Computed values

Crystal; Symmetry; Case; Method; Result
Zn3Ga4N6; Pnnm, no. 58; -; DFT (r2SCAN); bulk modulus 76 GPa
Mn3Co2; I4/mmm, no. 139; -; DFT (r2SCAN); "density 7.75 g/cm³; energy above competing phases 41 meV/atom; cohesive energy 3.99 eV/atom; states at Fermi level 0.80 per eV per atom"
LiAgGa2S4; I-4, no. 82; -; r²SCAN+rVV10; net magnetic moment 0.00 μB per atom
RhIr3O8; Cmmm, no. 65; spin-orbit: if heavy; the Boltzmann equation for a metal (on r²SCAN's electron-phonon coupling, with PBEsol's spin-orbit correction); "phonon-limited resistivity at 300 K 21.22 μΩ cm; phonon-limited resistivity at 300 K along the best direction in r2SCAN, with any correction for spin-orbit coupling 17.35 μΩ cm; ratio of the highest to the lowest resistivity by direction in r2SCAN, with any correction for spin-orbit coupling 1.39; mean free path of electrons at 300 K in r2SCAN, with any correction for spin-orbit coupling 9.8 nm; Drude lifetime of the electrons at 300 K in r2SCAN, with any correction for spin-orbit coupling 33.7 fs; resistivity at 300 K of a square wire 8 nm wide in r2SCAN, with any correction for spin-orbit coupling 35.4 μΩ cm"